Computed values

## Ag<sub>2</sub>ClBr in R-3m, rhombohedral, +3% biaxial strain in the (0001) plane, other dimensions held
GFN1-xTB (tight binding) results
energy relative to the unstrained structure: 14.96 meV atom⁻¹
half-trace of the in-plane stress tensor (compression negative): 3.187 GPa

## La<sub>2</sub>RuAlO<sub>6</sub> in P4/mmm, tetragonal, at 4.5 GPa
GGA-PBEsol results
volumetric change: -2.020 %

## SnZrGe<sub>2</sub>Si<sub>2</sub>N<sub>8</sub> in Pm, monoclinic
r2SCAN meta-GGA results
calculated lowest direct band-gap energy E<sub>dir</sub>: 2.260 eV

## TaNb<sub>3</sub>Sb<sub>4</sub> in Fdd2, orthorhombic
GGA-PBE results
relative energy vs. Pmm2 ordering: -0.541 meV atom⁻¹

## Y4Sb2Te3 in P-43m
r²SCANh results
calculated energy band gap: 0.46 eV

## Pd3P2S8 in P-3m1, -1.5% biaxial strain in the (0001) plane
rev-vdW-DF2 results
hole effective mass (harmonic mean over directions): 1.105 m0

## LaBiFe2O6 in R32
GGA-PBEsol results
magnetization M: 0.60 μ_B/atom

## Al<sub>2</sub>Se<sub>3</sub> in Cc, monoclinic
r2SCAN meta-GGA results
calculated energy band gap: 2.52 eV
experiment: band gap = 3.1 eV (α, monoclinic)

## HfTi3N4 in P4/mmm, -1% biaxial strain in the (001) plane
GFN1-xTB (tight binding) results
energy relative to the unstrained structure: 2.705 meV atom⁻¹
half-trace of the in-plane stress tensor (compression negative): -4.964 GPa

## monoclinic HfNbO4 in C2/m
r2SCAN meta-GGA results
cell volume per atom: 13.8 Å³/atom

## Ga<sub>4</sub>N<sub>3</sub>Sb in P3m1, trigonal
r2SCAN meta-GGA results
N(E) within ~0.2 eV of E<sub>F</sub>: 0.121 states/eV per atom

## alpha-NaVO<sub>2</sub>, +3% biaxial strain in the (001) plane
GGA-PBEsol results
remark: not the ground state
frequency of the lowest Γ-point optical mode (negative values denote imaginary frequencies): 180.3 1/cm